Computed values

We ran PBE0-D3(BJ) on gaseous Be(NMe2)2 and found that its d_Be-N (central atom-ligand bond) is 1.507 Å, its intrinsic atomic orbital (IAO) charge of the central Be atom is 1.57 e and its Bader charge of the central Be atom is 1.69 e.
We ran PBE0-D3(BJ) on gaseous Be(NH2)2 and found that its d_Be-N (central atom-ligand bond) is 1.507 Å, its intrinsic atomic orbital (IAO) charge of the central Be atom is 1.57 e and its Bader charge of the central Be atom is 1.71 e.